Calculated properties

- Sn3Ge3Si2 in Pmm2, orthorhombic: r²SCAN unit-cell parameter a 4.186 Å, b-axis lattice constant 4.224 Å, length of lattice vector c 11.96 Å
- Mo3WNb (1 0 0) surface in I4mm, tetragonal, 7.9 Å thick: PET-MAD-S 1.6 (machine-learned potential) specific surface energy 3.41 J/m²
- Co6ScGe6 (10-11) surface in P6/mmm, hexagonal, 3.8 Å thick: HISS computed VBM–CBM gap 0.00 eV
- ZrTl2Br6 (0 0 1) surface in C2/m, monoclinic, 12.2 Å thick: HSE computed VBM–CBM gap 3.69 eV
- AuCu2RuLa4 in Pmm2, orthorhombic: r2SCAN+SOC E_f -0.38 eV atom⁻¹
- Ta5Ru3 in P4/mmm, (110) surface, 9.0 Å film: HSE work function φ 4.43 eV
- Al5PSb4 in R3m, (11-20) surface, 4.3 Å film: LDA CBM depth below vacuum 3.72 eV
- Pd2Ta5 in I4/mmm, tetragonal, Sn substitutional on Ta (next to 5 Pd and 9 Ta), 1/25 substitution: r2SCAN+SOC electronic density of states near the Fermi level (within about 0.4 eV) 0.828 states/eV per atom
- Li2O, (311) slab, thickness ≈ 14 Å: TM (remark: doubtful) CBM depth below vacuum 3.38 eV
- Al4GaP4As (0 1 0) surface in Cm, monoclinic, 7.8 Å thick: r²SCAN valence band maximum below the vacuum level 5.86 eV
- TaMo15Ga8C8 in P3m1: r2SCAN+SOC electronic density of states near the Fermi level (within about 0.4 eV) 0.550 states/eV per atom
- sillimanite (Al2SiO5) in Pnma, orthorhombic, Pt substitutional on Al (6-fold site), 1/8 substitution: r2SCAN+rVV10 total magnetization of the cell 1 μ_B, maximum site-projected spin moment 0.602 μ_B
- Sn4HfS3Se7 in P3m1, trigonal, Fe substitutional on Sn (site 3 of 4), 1/12 substitution: HSE computed electronic gap between occupied and empty levels 0.000 eV, total magnetization of the cell 2 μ_B, maximum site-projected spin moment 2.988 μ_B
- In3BiTe6, neutral Te-on-In antisite defect (6-fold site) in a sheet, 40-atom supercell, referenced to the pure elements: PET-MAD-S 1.6 (machine-learned potential) formation energy E_f 1.56 eV
- CaIrCoSi2 in I-4m2: PET-OMat-S (machine-learned potential) elastic constant C44 81.27 GPa, ν_VRH 0.236, polycrystalline longitudinal elastic wave velocity v_l 5.716 km/s, polycrystalline shear wave velocity 3.361 km/s, θ_D^el 439.5 K
- Mo4Cr5 in I4/mmm, (110) surface, 12.6 Å film: GGA-PBEsol work function φ 4.71 eV
- Ag2K2GeSe4 (0 1 0) surface in Fddd, orthorhombic, 10.2 Å thick: HSE CBM depth below vacuum 3.36 eV
- CuMg15Si8 in Cm, monoclinic: r2SCAN+D4 electronic density of states near the Fermi level (within about 0.4 eV) 0.216 states/eV per atom
- InPtZr in F-43m, cubic, neutral In vacancy, 24-atom supercell, referenced to the pure elements: HSE (remark: doubtful: it includes the strain energy of another functional's geometry) formation energy E_f 2.56 eV
- BiRu2Sc (1 1 0) surface in Fm-3m, cubic, 6.8 Å thick: HSE12s+SOC electronic density of states near the Fermi level (within about 0.2 eV) 0.522 states/eV per atom
- SnGeSe2 in Cm, monoclinic, neutral Se self-interstitial, 48 atoms per supercell: r²SCAN computed electronic gap between occupied and empty levels 0.000 eV
- rhombohedral NbKO3 in R3m, rhombohedral, Ni substitutional on Nb, 25% Ni substitution: HSE computed largest gap near E_F 1.009 eV, computed electronic gap between occupied and empty levels 0.000 eV
- Mn3Zr3Ge2Si, (10-10) slab, roughly 11 angstroms thick, using the ordered phase's crystallographic axes, outermost germanium atoms replaced by lead: r²SCAN electronic density of states near the Fermi level (within about 0.2 eV) 0.585 states/eV per atom, spin polarisation in the vicinity of the Fermi level -10.98 %, maximum site-projected spin moment 3.208 μ_B
- InAlCuAgTe4 in I-4, tetragonal: r²SCAN mass per unit volume 5.614 g cm⁻³, average nearest-neighbor distance ⟨d_NN⟩ 2.643 Å, unit-cell parameter a 6.236 Å, length of lattice vector c 12.53 Å, average distance between Al and its 4 nearest neighbours 2.648 Å, average distance between In and its 4 nearest neighbours 2.837 Å
- FeRuLaSi2 in I-4m2, tetragonal: GGA-PBEsol incompressibility 131 GPa
- Cu4Sb4Se3STe4 in Pm: MACE-MPA-0+D3(BJ) (machine-learned potential) E_f -0.11 eV atom⁻¹
- Ga5PSb4 (0 1 0) surface in Imm2, orthorhombic, 10.6 Å thick: HSE12 valence band maximum below the vacuum level 5.06 eV
- TcCsCl6 in R-3m, rhombohedral, neutral Tc self-interstitial, 32-atom supercell, referenced to the pure elements: PET-OMat-S (machine-learned potential) formation energy E_f 0.47 eV
- SrBaSiO4 in P2_1/m, monoclinic, neutral Ba vacancy, 28-atom supercell, referenced to the pure elements: MACE-MPA-0 (machine-learned potential) formation energy E_f 7.81 eV
- CdZnLi4Ge2S8 in Amm2, orthorhombic: SCAN (remark: doubtful: it includes the strain energy of another functional's geometry) formation energy referenced to the I-42m phases of Li2CdGeS4 and Li2ZnGeS4 5.581 meV per atom
- Ti3Ge (0 1 0) surface in Cmcm, orthorhombic, 9.1 Å thick: r²SCAN average nearest-neighbor distance ⟨d_NN⟩ 2.636 Å, geometric slab thickness excluding atomic radii 7.760 Å, minimum nearest-neighbour distance 2.583 Å
- Pd4HfMg3 in P4/mmm, tetragonal, neutral Hf vacancy, 32 atoms per supercell: GGA-PBEsol electronic density of states near the Fermi level (within about 0.4 eV) 0.448 states/eV per atom